First-principles data

Formula	Symmetry	Functional	Density of states within about 0.4 eV of the Fermi level [states/eV per atom]
In3SnPb2Sb3	R3	revTPSS	0.406